{"compound": "ordered W0.5Mo0.5Te2", "system": "two-dimensional (2D) nanosheet", "method": "DFT-LDA", "E_vac − E_CBM [eV]": 3.88}
{"compound": "Sn3S2Se4", "system": "two-dimensional (2D) nanosheet", "method": "DFT (PBEsol)", "remark": "doubtful", "E_vac − E_CBM [eV]": 5.14}
{"compound": "ordered Ge0.5Sn0.5Se2", "system": "two-dimensional (2D) nanosheet, cell parameters taken from HfSnSe4", "method": "HSE06 hybrid DFT", "E_vac − E_CBM [eV]": 5.55}
{"compound": "ZnO", "system": "two-dimensional (2D) nanosheet", "method": "DFT (PBEsol)", "E_vac − E_CBM [eV]": 3.90}
{"compound": "ZrSe2", "system": "two-dimensional (2D) nanosheet", "method": "HSEsol", "E_vac − E_CBM [eV]": 5.05}
{"compound": "VSSe", "system": "two-dimensional (2D) nanosheet, biaxially strained in plane by -1%", "method": "DFT (PBE)", "remark": "doubtful", "E_vac − E_CBM [eV]": 5.77}
{"compound": "SnO2", "system": "sheet, +1% uniaxial strain in its plane, at right angles to a shortest lattice vector", "method": "vdW-DF2", "E_vac − E_CBM [eV]": 6.81}
{"compound": "GaSe", "system": "two-dimensional (2D) nanosheet", "method": "DFT (PBEsol)", "E_vac − E_CBM [eV]": 3.78}
{"compound": "Ga3TeS2", "system": "two-dimensional (2D) nanosheet, uniaxial strain εyy = +0.75%, y in-plane and ⊥ shortest lattice vector", "method": "DFT (PBE)", "E_vac − E_CBM [eV]": 4.04}
{"compound": "InAl2GaSe6", "system": "two-dimensional (2D) nanosheet, biaxially strained in plane by +2.4%", "method": "DFT (PBE)", "remark": "doubtful", "E_vac − E_CBM [eV]": 5.34}
{"compound": "GeBi2Se2Te2", "system": "two-dimensional (2D) nanosheet", "method": "DFT (PBE)", "remark": "doubtful", "E_vac − E_CBM [eV]": 5.49}
{"compound": "BiSbSe3", "system": "two-dimensional (2D) nanosheet", "method": "DFT (PBEsol)", "E_vac − E_CBM [eV]": 5.00}
{"compound": "Hf2S2SeTe", "system": "two-dimensional (2D) nanosheet, biaxially strained in plane by +2.4%", "method": "DFT (PBE)", "E_vac − E_CBM [eV]": 4.76}
{"compound": "WSeTe", "system": "two-dimensional (2D) nanosheet", "method": "DFT-LDA", "remark": "doubtful", "E_vac − E_CBM [eV]": 3.35}
{"compound": "Bi2P2SeTe2S3", "system": "two-dimensional (2D) nanosheet", "method": "DFT (PBE)", "remark": "doubtful", "E_vac − E_CBM [eV]": 4.50}
{"compound": "Re2MoS5Se", "system": "two-dimensional (2D) nanosheet", "method": "DFT (PBE)", "remark": "doubtful", "E_vac − E_CBM [eV]": 4.41}
{"compound": "GeSe", "system": "two-dimensional (2D) nanosheet, biaxially strained in plane by +3%", "method": "DFT-LDA", "E_vac − E_CBM [eV]": 3.83}
{"compound": "CdBr2", "system": "two-dimensional (2D) nanosheet", "method": "HSE06 hybrid DFT", "E_vac − E_CBM [eV]": 3.37}
{"compound": "CdH2O2", "system": "two-dimensional (2D) nanosheet", "method": "DFT (PBEsol)", "E_vac − E_CBM [eV]": 2.06}
{"compound": "PtSe2", "system": "two-dimensional (2D) nanosheet", "method": "DFT (PBEsol)", "E_vac − E_CBM [eV]": 4.36}
{"compound": "CdTeMoO6", "system": "two-dimensional (2D) nanosheet", "method": "DFT (PBEsol)", "E_vac − E_CBM [eV]": 4.76}
{"compound": "BP", "system": "two-dimensional (2D) nanosheet", "method": "DFT (PBEsol)", "E_vac − E_CBM [eV]": 4.30}
{"compound": "ordered Cd0.5Hg0.5Br2", "system": "two-dimensional (2D) nanosheet", "method": "PBE+D3", "E_vac − E_CBM [eV]": 4.93}
{"compound": "Pt3SeS5", "system": "sheet, +2.25% biaxial strain in its plane", "method": "rSCAN", "remark": "doubtful", "E_vac − E_CBM [eV]": 4.88}